First-principles data

1. cadmium metatantalate (C2/m): v2-sregTM harmonic average of the effective mass of holes over crystal directions 1.227 mₑ